{"formula": "Co2NiSi3Ti3", "sg": "#38", "xc": "PET-OMat-S (machine-learned potential)", "lowest optical phonon at the zone centre (negative if imaginary) [cm⁻¹]": 99.86}
{"formula": "AsCuGaPt", "sg": "#156", "xc": "MACE-MPA-0 (machine-learned potential)", "lowest optical phonon at the zone centre (negative if imaginary) [cm⁻¹]": 67.45}
{"formula": "Co3Fe2Ga", "sg": "#123", "xc": "PET-OMat-S (machine-learned potential)", "lowest optical phonon at the zone centre (negative if imaginary) [cm⁻¹]": 135.3}
{"formula": "N3VW2", "sg": "#38", "xc": "PET-OMat-S (machine-learned potential)", "lowest optical phonon at the zone centre (negative if imaginary) [cm⁻¹]": 109.6}
{"formula": "ScTaFe", "sg": "Fmmm", "xc": "MACE-MPA-0 (machine-learned potential)", "lowest optical phonon at the zone centre (negative if imaginary) [cm⁻¹]": 82.86}
{"formula": "SrLa", "sg": "P-6m2", "xc": "DFT (PBEsol)", "lowest optical phonon at the zone centre (negative if imaginary) [cm⁻¹]": 54.54}
{"formula": "CNbTa", "sg": "#156", "xc": "DFT (PBEsol)", "lowest optical phonon at the zone centre (negative if imaginary) [cm⁻¹]": 149.8}
{"formula": "Ni2Pd3PtSi3", "sg": "#38", "xc": "DFT (PBEsol)", "lowest optical phonon at the zone centre (negative if imaginary) [cm⁻¹]": 82.90}
{"formula": "AsBaFe2P", "sg": "#107", "xc": "SevenNet-0 (machine-learned potential)", "lowest optical phonon at the zone centre (negative if imaginary) [cm⁻¹]": 71.55}
{"formula": "ordered Cd0.2Zn0.8S0.8Te0.2", "sg": "#160", "xc": "Stillinger-Weber (force field)", "lowest optical phonon at the zone centre (negative if imaginary) [cm⁻¹]": 48.80}
{"formula": "VMoH", "sg": "Cm", "xc": "SevenNet-0 (machine-learned potential)", "lowest optical phonon at the zone centre (negative if imaginary) [cm⁻¹]": 115.8}
{"formula": "Co2PdPt", "sg": "#47", "xc": "DFT (PBE)", "lowest optical phonon at the zone centre (negative if imaginary) [cm⁻¹]": 87.72}
{"formula": "O3SiZn", "sg": "#12", "xc": "rigid-ion Morse (force field)", "remark": "doubtful: it relaxed to a cell whose proportions differ from the given one's by over 8%", "lowest optical phonon at the zone centre (negative if imaginary) [cm⁻¹]": 101.4}
{"formula": "ordered HgSe0.2Te0.8", "sg": "#8", "xc": "MACE-MPA-0 (machine-learned potential)", "lowest optical phonon at the zone centre (negative if imaginary) [cm⁻¹]": 24.89}
{"formula": "In3SSe2", "sg": "#8", "xc": "PET-MAD-S 1.6+D3(BJ) (machine-learned potential)", "lowest optical phonon at the zone centre (negative if imaginary) [cm⁻¹]": 38.23}
{"formula": "CGe4Sn", "sg": "#156", "xc": "PET-MAD-S 1.6 (machine-learned potential)", "lowest optical phonon at the zone centre (negative if imaginary) [cm⁻¹]": 44.96}
{"formula": "N5Nb2Ta2Ti", "sg": "#12", "xc": "MACE-MPA-0 (machine-learned potential)", "lowest optical phonon at the zone centre (negative if imaginary) [cm⁻¹]": 73.99}
{"formula": "NaLiNb2Br12", "sg": "Pc", "xc": "PBE+D3(BJ)", "lowest optical phonon at the zone centre (negative if imaginary) [cm⁻¹]": 18.88}
{"formula": "ordered Ge0.5SiSn0.5C", "sg": "#8", "xc": "SevenNet-0 (machine-learned potential)", "remark": "doubtful: it relaxed to a cell whose proportions differ from the given one's by over 8%", "lowest optical phonon at the zone centre (negative if imaginary) [cm⁻¹]": 103.5}
{"formula": "ordered W0.5Mo0.5N", "sg": "#156", "xc": "PET-MAD-S 1.6 (machine-learned potential)", "lowest optical phonon at the zone centre (negative if imaginary) [cm⁻¹]": 83.00}
{"formula": "ordered W0.5Mo0.5Si2", "sg": "#12", "xc": "PET-OMat-S (machine-learned potential)", "lowest optical phonon at the zone centre (negative if imaginary) [cm⁻¹]": 153.8}
{"formula": "F2H2K2Mg", "sg": "#139", "xc": "PBE+D3(BJ)", "lowest optical phonon at the zone centre (negative if imaginary) [cm⁻¹]": 110.7}
{"formula": "IrCoGeSi", "sg": "P21", "xc": "MACE-MPA-0 (machine-learned potential)", "lowest optical phonon at the zone centre (negative if imaginary) [cm⁻¹]": 69.93}
{"formula": "InAlO3", "sg": "C2/m", "xc": "SevenNet-l3i5 (machine-learned potential)", "lowest optical phonon at the zone centre (negative if imaginary) [cm⁻¹]": 76.71}